Simulation summary

Formula  Symmetry  System  measured  Method  Remark  Result
monoclinic SrP$_2$  P2$_1$/c, No. 14  Sb$_{\mathrm{P}}$ (site 2 of 3), 1-in-24 replacement  -  r²SCAN  -  lattice constant a 6.183 Å; lattice constant b 11.99 Å; lattice constant c 7.566 Å; mean distance from the doped site to its 2 nearest neighbours 2.549 Å; change in volume per atom 1.493 %
trigonal WMoAl$_2$N$_4$  P3m1, No. 156  -  -  r²SCAN  -  energy of formation -0.9 eV/atom
Ag2SnS2Se  Cmc21  -  -  PET-MAD-S 1.6 (machine-learned potential)  -  bulk modulus 46 GPa
tetragonal Ni$_5$Zn$_2$As (100) surface  I4/mmm, No. 139  t$_{film}$ = 9.0 Å  -  LDA  doubtful: it includes the strain energy of another functional's geometry  surface energy 2.1 J/m2
trigonal Ir$_2$BiO$_6$  P$\bar{3}$1m, No. 162  -  -  SevenNet-0 (machine-learned potential)  not the ground state; without LO-TO splitting  top optical phonon 546 cm-1
monoclinic InAuNiSn (010) surface  C2/m, No. 12  t$_{film}$ = 10.3 Å  -  vdW-DF-cx  -  density of states within about 0.2 eV of the Fermi level 0.541 states/eV per atom
Y$_2$CF$_2$  -  (11$\bar{2}$0) slab, about 7 Å thick, orientation given in the ordered crystal's axes, with bismuth in place of the outermost yttrium  -  HSEsol  -  computed band gap 1.4 eV
tetragonal Y$_4$In$_3$GaAl$_8$  I4/mmm, No. 139  -  -  HSE  -  volume 20 Å³/atom
tetragonal SrTiO$_3$  -  Ca$_{\mathrm{Ti}}$, 1-in-8 replacement  -  r2SCAN+rVV10  -  substitution energy 7.4 eV
CaLaS$_2$  -  (110) slab, approx. thickness: 12 Å, orientation: {100} (parent cubic basis)  -  PBEsol+SOC  -  work function 2.1 eV
hexagonal ZnTe  P6$_4$22, No. 181  Ca$_{\mathrm{Zn}}$, 1-in-12 replacement  undoped ZnTe (F-43m): band gap 2.3 eV (300 K)  HSE  -  computed widest gap near the Fermi level 1.351 eV; computed gap between filled and empty levels 1.351 eV
tetragonal FeRhSe$_2$  P$\bar{4}$m2, No. 115  Te$_{\mathrm{Se}}$, x_Te = 12.5%  -  rVV10  -  spin polarisation near the Fermi level 0.07 %